orthorhombic ScMoB4 in Pbam
functional: r2SCAN
enthalpy of formation: -0.66 eV atom⁻¹

tetragonal Sr2Y4Bi3O4Te in P4/mmm
functional: r2SCAN
transparency bandwidth above the lowest plasmon energy: 0.37 eV
hyperbolic window width ΔE: 1.69 eV
metric chroma (C*): 33
CIELAB lightness: 50
CIE a*: 32
b* value: -9

triclinic Li4Al2Ti5Nb4O25 in P1
functional: r2SCAN
εs: 38.1

tetragonal LuMgHf2N4 in I-4m2
functional: r2SCAN
enthalpy of formation: -1.83 eV atom⁻¹

orthorhombic IrTeSe in Pnma
functional: r2SCAN
enthalpy of formation: -0.37 eV atom⁻¹

orthorhombic Mg7CrSn4N12(120) slab in Pmn21, ISPIN = 1
functional: r2SCAN
specific surface energy: 1.58 J/m2

trigonal YAlTeO6 in P312
functional: r2SCAN
enthalpy of formation: -2.60 eV atom⁻¹

cubic Sc6Fe17Ga6Sb in Fm-3m
functional: r2SCAN
average volume per atom: 14.9 Å³ per atom